(110) triclinic SnCu2BaSeS3 surface (P1, triclinic), SeS-terminated, with Cu beneath, from the bulk band edges by HSE06 -> ionisation energy 5.86 eV
4H-SiC, Li replacing Si, 2a (0, 0, 0) by HSE06 -> free-to-bound emission linewidth at room temperature (electron capture in charge state -1) 0.36 eV